* modderite (cobalt arsenide), Sn on the As site, 1 of 16 replaced: r²SCAN+rVV10 (remark: doubtful: the average over energy may be far from the value at the Fermi level itself, and can even change the other way) spin polarisation near the Fermi level 22.31 %
* BaSi6 [Cmcm, no. 63]: LDA formation energy -0.2 eV/atom